When ZrMnB4 (No. 55) is calculated with r2SCAN meta-GGA, the number of 4d electrons per zirconium atom in filled states is 2.9, the E_F-referenced center of mass of the occupied Zr 4d partial DOS is -4.11 eV, the number of 3d electrons per manganese atom in filled states is 5.8, the E_F-referenced center of mass of the occupied Mn 3d partial DOS is -2.68 eV, the number of 2p electrons per boron atom in filled states is 2.6 and the E_F-referenced center of mass of the occupied B 2p partial DOS is -5.39 eV.

When Cu3Si (No. 139) is calculated with r2SCAN meta-GGA, the EFG tensor eigenvalue V_zz for Si is 0.51 ×10²¹ V/m² and the η_Q(Si) is 0.00.

When Pd4Ag (No. 71) is calculated with r2SCAN meta-GGA, the σ_abs/V for a small spherical nanoparticle in water at λ = 400–700 nm is 18 μm²/μm³ and the σ_abs/V for a small spherical nanoparticle in water at λ = 700–1350 nm is 3.6 μm²/μm³.

We ran r2SCAN meta-GGA on Ga12Al6Sn (No. 166) and found that its density of states at the Fermi energy including spin-orbit interaction is 0.34 per eV per atom.

We ran r2SCAN meta-GGA on Na4CeO4 (C2/m) and found that its hole mass along an axis tilted 23° from [101] is 2.3 m₀, its hole effective mass along [10−1] is 15 m₀ and its m_h* along b is 36 m₀.

We ran HSE06 hybrid DFT on CsK2F3 (No. 164) and found that its computed band-gap energy is 7.87 eV.

When MgZr4Rh5 (P4/mmm) is calculated with r2SCAN meta-GGA, the electronic density of states at the Fermi level N(E_F) is 0.70 per eV per atom.

We ran r2SCAN meta-GGA on LaScIn2 (No. 225) and found that its unscreened Drude plasma energy is 3.70 eV, its ħω of the lowest plasmon is 12.11 eV, its plasmonic FOM (−Re ε/Im ε) at 633 nm is 0.21, its solar absorptance at zero transmittance is 40 %, its daylight transmission at 10 nm thickness is 22 % and its interband ε_2 averaged over 800–2500 nm is 36.

When Ba2SrLaSe4 (No. 10) is calculated with r2SCAN+rVV10, the volume is 32.1 Å³ per atom.

We ran r2SCAN meta-GGA on Ni5ZnB2 (Immm) and found that its real part ε_1 of the complex permittivity for 633 nm light is -6.2 and its ε_2 at 633 nm is 18.

When LiNiAmF6 (P-31c) is calculated with r2SCAN+U, the Ni spin moment magnitude (with SOC) is 1.74 μB, the Am spin moment magnitude (with SOC) is 5.25 μB and the total spin magnetic moment with spin-orbit coupling is 3.85 μB per formula unit.

We ran r2SCAN meta-GGA on Au2Al2Se3S (C2) and found that its elastic tensor component C46 is 11.3 GPa.